compound  symmetry  theory  remark  bulk modulus B [GPa]
Sn4PbGeTe6  C2/m  PET-OMat-S (machine-learned potential)  -  37
GeSi2C2Sn  Cm  SevenNet-0 (machine-learned potential)  doubtful: it relaxed to a cell whose proportions differ from the given one's by over 8%  120
In2GaAl2As5  R3m  MACE-MPA-0 (machine-learned potential)  -  62
NaLi7F8  Fm-3m  SevenNet-0+D3(BJ) (machine-learned potential)  -  61
FeCo4  C2/m  SevenNet-0 (machine-learned potential)  -  187
In8AlGaP2As8  Pm  PET-OMat-S (machine-learned potential)  -  52
Mg4Sn3SiN8  P3m1  PBE  -  121
BaZrGe2  Pmn21  MACE-MPA-0 (machine-learned potential)  -  60